Calculations on InF⁻ formation by electron attachment to gas-phase InFBr with loss of a neutral bromine atom with B2GP-PLYP-D3(BJ)//ωB97X-D3(BJ) (remark: not checked against measurements) yield a reaction threshold energy from thermochemistry at 0 K of 1.04 eV.
With r²SCAN-D4//ωB97X-D3(BJ), we obtain for the gas-phase dissociative ionization e⁻ + InBrI → InBr + I⁺ + 2 e⁻ (remark: not checked against measurements) a reaction threshold energy from thermochemistry at 0 K of 11.47 eV.
Calculations on the gas-phase electron-impact dissociative ionization H2O + e⁻ → H⁺ + OH + 2e⁻ with PBE0-D3(BJ)//ωB97X-D3(BJ) (remark: not checked against measurements) yield a reaction threshold energy from thermochemistry at 0 K of 18.51 eV.
With PBE0-D3(BJ)//ωB97X-D3(BJ), we obtain for the gas-phase dissociative electron attachment e⁻ + SeCl(SMe) → Se(SMe)⁻ + Cl (remark: not checked against measurements) a reaction threshold energy from thermochemistry at 0 K of 0.68 eV.
With ωB97M-V//ωB97X-D3(BJ), we obtain for the gas-phase dissociative electron attachment e⁻ + Hnacnac → CH3NC(CH3)CHCCH3 + NHMe⁻ (parent molecule: N,N'-dimethyl-2,4-pentanediimine (enamine)) (remark: not checked against measurements) a reaction threshold energy from thermochemistry at 0 K of 4.05 eV.
With PBE0-D3(BJ)//ωB97X-D3(BJ), we obtain for the gas-phase dissociative electron attachment e⁻ + BH2(SMe) → BH(SMe) + H⁻ (remark: not checked against measurements) a reaction threshold energy from thermochemistry at 0 K of 3.64 eV.
With PBE0-D3(BJ)//ωB97X-D3(BJ), we obtain for the gas-phase ion-pair formation e⁻ + HfClBr2 → HfBr2⁺ + Cl⁻ + e⁻ (remark: not checked against measurements) a reaction threshold energy from thermochemistry at 0 K of 9.00 eV.
With ωB97M-V//ωB97X-D3(BJ), we obtain for the gas-phase dissociative ionization e⁻ + MoCpH(CO)3 → MoH(CO)3 + Cp⁺ + 2 e⁻ (remark: not checked against measurements) a reaction threshold energy from thermochemistry at 0 K of 13.35 eV.